Computed values

formula & space group & functional & remark & lowest optical phonon at the zone centre (negative if imaginary) [cm⁻¹] \\
\hline
Ta₃NiGe₂Si₂ & #25 & MACE-MPA-0 (machine-learned potential) & doubtful: it relaxed to a cell whose proportions differ from the given one's by over 8% & 35.80 \\
CoIrAgCu & #25 & SevenNet-0 (machine-learned potential) & - & 57.57 \\